SnHf2S2Se4 (space group No. 8) by HSE06@PBE -> computed band-gap energy 1.15 eV